Formula, Space group, Theory, Mean interatomic distance between germanium and its 14 nearest neighbouring atoms [Å]
Cr2Sn3Ge, Amm2, r²SCAN, 3.030